- RhZnSn in F-43m, neutral Zn interstitial, 24-atom cell, from the pure elements: r2SCAN+SOC formation energy E_f 0.1 eV
- ZnHg₅S₆ in P3m1, neutral S vacancy (V_S) (site 6 of 6), 36-atom host supercell, chemical potentials taken from the elemental phases: DFT-r2SCAN formation energy E_f 1.2 eV
- W₁₁V₅ in P4/mmm, neutral W vacancy (Vac_W) (site 3 of 4), 32-atom supercell, W-rich conditions: DFT-PBEsol formation energy E_f 4.4 eV
- Sn₂SiGe₃ in I4̄m2, neutral Ge vacancy (V_Ge) (next to 4 Sn), 30-atom host supercell, chemical potentials taken from the elemental phases: optPBE-vdW (remark: doubtful: it includes the strain energy of another functional's geometry) formation energy E_f 0.5 eV
- Al₆GaAs₇ in I4̄m2, neutral As vacancy (V_As) (site 4 of 4), 28-atom host supercell, chemical potentials taken from the elemental phases: DFT-HSE06 (remark: doubtful: it includes the strain energy of another functional's geometry) formation energy E_f 4.2 eV
- W3ReS2Se6 in Pm, neutral Se vacancy (site 5 of 6), 24-atom cell, from the pure elements: optB88-vdW (remark: doubtful: it includes the strain energy of another functional's geometry) formation energy E_f 2.1 eV
- NbFeBa₂O₆ in Fm3̄m, neutral Nb vacancy (V_Nb), 40-atom host supercell, chemical potentials taken from the elemental phases: DFT-PBEsol (remark: not the ground state) formation energy E_f 8.6 eV
- Al₃CuCoRhHf₃ in P6̄, neutral Co-on-Al antisite defect (Co_Al), 27-atom host supercell, chemical potentials taken from the elemental phases: DFT-HSE06 (remark: doubtful: it includes the strain energy of another functional's geometry) formation energy E_f -0.3 eV
- Sn₃AgPd₅ in P6₃/mcm, neutral Pd vacancy (V_Pd) (11-fold site), 36-atom host supercell, chemical potentials taken from the elemental phases: r2SCAN+SOC (remark: doubtful: it includes the strain energy of another functional's geometry) formation energy E_f 0.7 eV
- Zr₁₂HfMg₃ in P4/mmm, neutral Mg-on-Zr antisite defect (Mg_Zr) (site 5 of 5), 32-atom host supercell, chemical potentials taken from the elemental phases: OFR2 (remark: doubtful: it includes the strain energy of another functional's geometry) formation energy E_f 0.4 eV
- La₂PTe in R3̄m, neutral Te vacancy (V_Te), 28-atom host supercell, chemical potentials taken from the elemental phases: DFT-PBEsol formation energy E_f 3.9 eV
- Fe₄Mo in I4/m, neutral Fe vacancy (V_Fe), 25-atom supercell, Mo-rich conditions: DFT-PBEsol formation energy E_f 2.3 eV